Crystal, Symmetry, Functional, Cell volume per atom [A^3/atom]
ReMo2S3Se3, "P3m1, #156", rev-vdW-DF2, 19